Calculated properties

zinc tetraphosphide [#92] | HSE06 + SOC | thermoelectric power of the undoped crystal parallel to the a axis at 900 K: -139 μV/K | undoped thermopower at 900 K with ∇T along c: 561 μV/K